[r2SCAN+rVV10] OH-terminated amorphous SiO₂ (4.1 OH nm⁻²), reaction O-H* + Hf(OtBu)4 → O-Hf(OtBu)3* + tBuOH (Hf(OtBu)4 = tetrakis(tert-butoxo)hafnium) at a full inhibitor layer of butylphosphonic acid (bound by BuPO3H2 + OH* → PC4H10O3* + H2O; 3.4 per nm²), 1.45 nm² of surface per supercell (remark: not checked against measurements; crowded by its periodic images; from a constrained structure, not a true saddle; one patch of a glass that a learned potential made; other bonds change too; the slab has a lower form): surface reaction barrier starting from the adsorbed state = 6.87 eV